DFT results

a-InGaZnO4 obtained at a quenching rate of 270 K ps⁻¹, Zn atom (bonded to 6 O; to 4 O without the defect; 3.46 Å from the defect) at an O vacancy (charge +2; the missing O was bonded to 1 In, 1 Ga and 2 Zn; nearest metals Ga at 2.2 Å, In at 2.4 Å, Zn at 2.7 Å, Zn at 2.9 Å and Ga at 3.3 Å) | HSE06 on r²SCAN geometries (remark: such values missed their lab check; a learned potential made the glass) | C_Q (e²qQ/h) of ⁶⁷Zn: -19.4 MHz